barium copper selenide (BaCu2Se2) (P-3m1), (11-20) face, 8.3 Å film / r2SCAN / ionization potential: 3.4 eV